Pd3B (Pnma)
functional: HSEsol
D(E) averaged from about 0.4 eV below to about 0.4 eV above E_F: 0.279 states/eV per atom

orthorhombic TiWSi (Pnma)
functional: PBEsol
D(E) averaged from about 0.4 eV below to about 0.4 eV above E_F: 0.474 states/eV per atom

B8 aluminum monophosphide, bismuth-on-aluminum substitution, 1 in 24
functional: rMS-RPBEl
D(E) averaged from about 0.4 eV below to about 0.4 eV above E_F: 0.147 states/eV per atom

Ti2Ir2Co2ZnAl (P-4m2), neutral Al-on-Ti antisite (site 1 of 2), 32-atom cell
functional: PBEsol
D(E) averaged from about 0.4 eV below to about 0.4 eV above E_F: 0.459 states/eV per atom
spin polarisation in the vicinity of the Fermi level: 30.46 %
cell spin magnetic moment: 3.016 μB
largest atomic spin magnetic moment: 0.478 μB